Calculated properties

Crystal; Symmetry; Case; Theory; Remark; Transition level above valence band (+2/0) [eV]; Transition level below conduction band (+2/0) [eV]
AgCuZnSnSe4; I-4; Pr on Ag's site; hybrid DFT (HSE06); "further charges may be stable; 4f levels left out"; 0.62; 0.17